Computed values

orthorhombic Ir2NbSi (space group Cmcm, #63) by r²SCAN → unscreened Drude plasma energy 3.80 eV, minimum principal-axis bare plasma energy ħω_p,min 2.99 eV, ħω of the lowest plasmon 23.03 eV, total solar absorptance of an opaque surface 44 %, daylight transmission at 10 nm thickness 15 %, width of the hyperbolic frequency range 0.01 eV
tetragonal SrNi2GeAs (space group I4mm, #107) by r²SCAN → unscreened Drude plasma energy 4.59 eV, ħω of the lowest plasmon 15.45 eV, total solar absorptance of an opaque surface 47 %, daylight transmission at 10 nm thickness 36 %, width of the hyperbolic frequency range 0.00 eV, average interband dielectric loss factor ε″ over the 800–2500 nm band 17
tetragonal MnFe2Ni (space group I4/mmm, #139) by r²SCAN → unscreened Drude plasma energy 4.42 eV, minimum principal-axis bare plasma energy ħω_p,min 4.09 eV, ħω of the lowest plasmon 12.30 eV, total solar absorptance of an opaque surface 41 %, daylight transmission at 10 nm thickness 15 %, width of the hyperbolic frequency range 0.00 eV
Sr2Rh3 (space group Cmce) by r²SCAN → unscreened Drude plasma energy 3.09 eV, minimum principal-axis bare plasma energy ħω_p,min 1.27 eV, ħω of the lowest plasmon 8.68 eV, total solar absorptance of an opaque surface 42 %, daylight transmission at 10 nm thickness 28 %, width of the hyperbolic frequency range 0.00 eV
tetragonal YGa2Sn (space group P4/mmm, #123) by r²SCAN → unscreened Drude plasma energy 7.23 eV, ħω of the lowest plasmon 14.01 eV, LSPR quality factor −ε′/ε″ (λ = 633 nm) 0.51, total solar absorptance of an opaque surface 26 %, daylight transmission at 10 nm thickness 15 %, width of the hyperbolic frequency range 0.00 eV
Ca2Au3GaGe4 (space group P-4m2) by r²SCAN → unscreened Drude plasma energy 4.45 eV, minimum principal-axis bare plasma energy ħω_p,min 2.60 eV, ħω of the lowest plasmon 13.92 eV, total solar absorptance of an opaque surface 41 %, daylight transmission at 10 nm thickness 23 %, width of the hyperbolic frequency range 0.00 eV
Y2Au3Si (space group Pmm2) by r²SCAN → unscreened Drude plasma energy 4.69 eV, minimum principal-axis bare plasma energy ħω_p,min 3.57 eV, ħω of the lowest plasmon 12.16 eV, LSPR quality factor −ε′/ε″ (λ = 633 nm) 0.22, total solar absorptance of an opaque surface 42 %, daylight transmission at 10 nm thickness 33 %
NbPdGe (space group Pnma) by r²SCAN → unscreened Drude plasma energy 2.74 eV, minimum principal-axis bare plasma energy ħω_p,min 2.54 eV, ħω of the lowest plasmon 18.91 eV, total solar absorptance of an opaque surface 46 %, daylight transmission at 10 nm thickness 19 %, width of the hyperbolic frequency range 0.00 eV
tetragonal AuSnBi2 (space group P4/nmm, #129) by r2SCAN+rVV10 → unscreened Drude plasma energy 6.11 eV, minimum principal-axis bare plasma energy ħω_p,min 3.15 eV, ħω of the lowest plasmon 10.89 eV, LSPR quality factor −ε′/ε″ (λ = 633 nm) 0.63, total solar absorptance of an opaque surface 28 %, daylight transmission at 10 nm thickness 17 %
Ba2Ga5Sn3 (space group P-4m2) by r²SCAN → unscreened Drude plasma energy 4.80 eV, minimum principal-axis bare plasma energy ħω_p,min 1.30 eV, ħω of the lowest plasmon 11.65 eV, total solar absorptance of an opaque surface 36 %, daylight transmission at 10 nm thickness 15 %, width of the hyperbolic frequency range 0.17 eV
Sr4BiTe3 (space group Pm-3m) by r2SCAN+rVV10 → unscreened Drude plasma energy 2.06 eV, ħω of the lowest plasmon 1.08 eV, width of the transparent region above the plasmon frequency 0.00 eV, total solar absorptance of an opaque surface 78 %, daylight transmission at 10 nm thickness 88 %, average interband dielectric loss factor ε″ over the 800–2500 nm band 2.8
tetragonal ZrTi2Ta (space group P4/mmm, #123) by r²SCAN → unscreened Drude plasma energy 3.62 eV, minimum principal-axis bare plasma energy ħω_p,min 3.18 eV, ħω of the lowest plasmon 17.73 eV, LSPR quality factor −ε′/ε″ (λ = 633 nm) 0.17, total solar absorptance of an opaque surface 41 %, daylight transmission at 10 nm thickness 31 %
rhombohedral ScZrZn17 (space group R3m, #160) by r²SCAN → unscreened Drude plasma energy 3.93 eV, minimum principal-axis bare plasma energy ħω_p,min 3.85 eV, ħω of the lowest plasmon 13.02 eV, total solar absorptance of an opaque surface 39 %, daylight transmission at 10 nm thickness 16 %, width of the hyperbolic frequency range 0.00 eV
HfPdGa (space group P-62c) by r²SCAN → unscreened Drude plasma energy 1.83 eV, minimum principal-axis bare plasma energy ħω_p,min 1.00 eV, ħω of the lowest plasmon 14.99 eV, total solar absorptance of an opaque surface 46 %, daylight transmission at 10 nm thickness 18 %, width of the hyperbolic frequency range 0.00 eV
La6IrP2Se3 (space group C2/m) by r2SCAN+rVV10 → unscreened Drude plasma energy 2.07 eV, minimum principal-axis bare plasma energy ħω_p,min 1.42 eV, ħω of the lowest plasmon 11.83 eV, total solar absorptance of an opaque surface 65 %, daylight transmission at 10 nm thickness 57 %, width of the hyperbolic frequency range 0.00 eV
monoclinic Y3Au2In4 (space group C2/m, #12) by r²SCAN → unscreened Drude plasma energy 3.01 eV, minimum principal-axis bare plasma energy ħω_p,min 2.60 eV, ħω of the lowest plasmon 12.15 eV, total solar absorptance of an opaque surface 45 %, daylight transmission at 10 nm thickness 25 %, width of the hyperbolic frequency range 0.00 eV
cubic RhCu3 (space group Pm-3m, #221) by r²SCAN → unscreened Drude plasma energy 5.13 eV, LSPR quality factor −ε′/ε″ (λ = 633 nm) 0.53, total solar absorptance of an opaque surface 32 %, daylight transmission at 10 nm thickness 26 %, average interband dielectric loss factor ε″ over the 800–2500 nm band 41
tetragonal Rh6IrAl (space group P4/mmm, #123) by r²SCAN → unscreened Drude plasma energy 5.22 eV, minimum principal-axis bare plasma energy ħω_p,min 3.77 eV, ħω of the lowest plasmon 22.84 eV, LSPR quality factor −ε′/ε″ (λ = 633 nm) 0.79, total solar absorptance of an opaque surface 24 %, daylight transmission at 10 nm thickness 11 %
La5Zn5Ga2 (space group C2/m) by r²SCAN → unscreened Drude plasma energy 2.16 eV, minimum principal-axis bare plasma energy ħω_p,min 1.92 eV, ħω of the lowest plasmon 12.03 eV, LSPR quality factor −ε′/ε″ (λ = 633 nm) 0.17, total solar absorptance of an opaque surface 41 %, daylight transmission at 10 nm thickness 27 %
orthorhombic Hf2NiC (space group Cmcm, #63) by r²SCAN → unscreened Drude plasma energy 4.20 eV, minimum principal-axis bare plasma energy ħω_p,min 2.09 eV, ħω of the lowest plasmon 17.23 eV, total solar absorptance of an opaque surface 48 %, daylight transmission at 10 nm thickness 25 %, width of the hyperbolic frequency range 0.00 eV
ScMn2Sn2 (space group I4/mmm) by r²SCAN → unscreened Drude plasma energy 3.59 eV, minimum principal-axis bare plasma energy ħω_p,min 3.35 eV, ħω of the lowest plasmon 14.35 eV, total solar absorptance of an opaque surface 47 %, daylight transmission at 10 nm thickness 28 %, width of the hyperbolic frequency range 0.00 eV
tetragonal Ho7Co4InGe12 (space group P4/m, #83) by r²SCAN → unscreened Drude plasma energy 2.47 eV, minimum principal-axis bare plasma energy ħω_p,min 1.65 eV, ħω of the lowest plasmon 16.43 eV, total solar absorptance of an opaque surface 47 %, daylight transmission at 10 nm thickness 21 %, width of the hyperbolic frequency range 0.00 eV
monoclinic PdSiTe4 (space group C2/m, #12) by r2SCAN+rVV10 → unscreened Drude plasma energy 1.71 eV, minimum principal-axis bare plasma energy ħω_p,min 1.64 eV, ħω of the lowest plasmon 17.66 eV, total solar absorptance of an opaque surface 46 %, daylight transmission at 10 nm thickness 23 %, width of the hyperbolic frequency range 0.00 eV
NiAs-type VP by r²SCAN → unscreened Drude plasma energy 2.54 eV, ħω of the lowest plasmon 21.34 eV, total solar absorptance of an opaque surface 47 %, daylight transmission at 10 nm thickness 28 %, average interband dielectric loss factor ε″ over the 800–2500 nm band 33